Simulation summary

Calculations on an O atom (bonded to 2 Ga and 1 Zn at 1.84 to 1.95 Å) in reduced-density amorphous InGaZnO$_{4}$ (ρ = 4.75 g cm⁻³) (pristine, quenched model 5) with HSE06 on r2SCAN geometries (remark: such values missed their lab check; a learned potential made the glass) yield a ¹⁷O C_Q of 5.21 MHz.